crystal & space group & functional & result \\
\hline
orthorhombic AgInSeS & No. 24 & r2SCAN+rVV10 & average QTAIM atomic volume of Ag 22.9 Å³; average QTAIM atomic volume of In 20.0 Å³; average QTAIM atomic volume of Se 32.3 Å³; average QTAIM atomic volume of S 27.9 Å³ \\
rhombohedral Rb$_{2}$CrTe$_{3}$O$_{12}$ & No. 166 & hybrid DFT (HSE06) & computed smallest direct band-gap energy E$_{g}$,dir 2.49 eV; computed energy gap including spin-orbit interaction 2.31 eV \\
hexagonal Hf$_{3}$CoAl$_{3}$Si$_{2}$ & No. 189 & DFT (r2SCAN) & bulk elastic modulus 143 GPa \\
orthorhombic TmIrGe & No. 62 & DFT (r2SCAN) & per-atom electron population of the occupied Tm(5d) states 2.2; thulium 5d band centre (filled states only, Fermi level at zero) -2.92 eV; per-atom electron population of the occupied Ir(5d) states 8.0; iridium 5d band centre (filled states only, Fermi level at zero) -3.00 eV; per-atom electron population of the occupied Ge(4s) states 1.3; germanium 4s band centre (filled states only, Fermi level at zero) -9.60 eV \\
Cs3H2I3 & P-1 & r2SCAN+rVV10 & mean atomic volume 39.5 Å³/atom \\
monoclinic Fe$_{8}$Co$_{2}$Rh & No. 12 & DFT (r2SCAN) & mean atomic volume 11.9 Å³/atom \\
monoclinic SnSbTe$_{3}$ & No. 11 & r2SCAN+rVV10 & imaginary part of the interband dielectric function at 0.5 eV 26; imaginary part of the interband dielectric function at 0.75 eV 19; imaginary part of the interband dielectric function at 1 eV 6.8; imaginary part of the interband dielectric function at 1.25 eV 10; imaginary part of the interband dielectric function at 1.5 eV 19; imaginary part of the interband dielectric function at 2 eV 27 \\
monoclinic C$_{10}$H$_{15}$N$_{3}$O$_{2}$ & No. 13 & r2SCAN+rVV10 & second-order elastic constant C$_{44}$ 2.8 GPa; second-order elastic constant C$_{55}$ 12.6 GPa; second-order elastic constant C$_{66}$ 2.8 GPa; second-order elastic constant C$_{15}$ -6.2 GPa; second-order elastic constant C$_{25}$ -5.3 GPa; second-order elastic constant C$_{35}$ -0.7 GPa \\
triclinic Ba$_{2}$Cu$_{2}$FeF$_{12}$ & No. 2 & r2SCAN+U & computed smallest direct band-gap energy E$_{g}$,dir 0.18 eV \\
rhombohedral Cr$_{6}$C$_{3}$N & No. 146 & DFT (r2SCAN) & mean atomic volume 9.8 Å³/atom \\
cubic BaCd & No. 221 & DFT (r2SCAN) & bulk elastic modulus 22 GPa \\
monoclinic Li$_{2}$BaGeSe$_{3}$S & No. 8 & r2SCAN+rVV10 & per-atom electron population of the occupied Ba(5p) states 6.0; centre of gravity of the occupied Ba 5p states with respect to the top of the valence band -12.14 eV; per-atom electron population of the occupied Ge(4s) states 1.2; centre of gravity of the occupied Ge 4s states with respect to the top of the valence band -9.40 eV; per-atom electron population of the occupied Ge(4p) states 2.2; per-atom electron population of the occupied Se(4p) states 4.9 \\